Formula, Space group, Case, Functional, Remark, Result
CaZnCl4, P2/m, -, r2SCAN, -, computed energy band gap 4.38 eV
CoPtCu, No. 156, (0001)-plane biaxial strain: +1.6%, PBEsol, -, magnetic moment 0.65 μB per atom
sodium carbide, No. 142, (001)-plane biaxial strain: +1.5%, PBE, -, ε_zz (z normal to the (001) plane) -0.838 %
La2CoIn5Ga5, No. 119, (100)-plane biaxial strain: -1%, PBEsol, -, DOS near E_F (about ±0.4 eV) 0.383 states/eV per atom
Sr4IBr7, No. 8, -, PET-OMAD-S (machine-learned potential), -, lowest ω_opt(Γ) (< 0 if imaginary) 11.81 1/cm
LiInAsCl, No. 160, -, PBEsol, -, theoretical density 3.725 g/cm³; ⟨d_NN⟩ 2.539 Å; lattice parameter a 4.222 Å; lattice constant c 20.11 Å; mean distance d_avg of the 4 nearest atoms from the Li site 2.534 Å
Pd4GeSn, No. 187, -, PBE, -, DOS near E_F (about ±0.2 eV) 0.464 states/eV per atom
Mg4SnSiO8, No. 216, (001)-plane biaxial strain: +1.5%, r2SCAN, doubtful, directionally averaged hole effective mass (harmonic mean) 3.320 m0